Calculated properties

Sr2BiTaO6 in C2/m by MACE-MPA-0+D3(BJ) (machine-learned potential) -> atomic volume 15.0 Å3/atom
monoclinic PtTa5 in No. 12 by PET-OMAD-S (machine-learned potential) (remark: without LO-TO splitting) -> highest Γ-point phonon frequency 183 1/cm
trigonal Al3Ga5Se5S3 in No. 156 by r2SCAN+D3(BJ) -> theoretical energy gap 1.36 eV
tetragonal Cr2VTa5 in No. 139 by DFT-PBEsol -> atomic volume 15.5 Å3/atom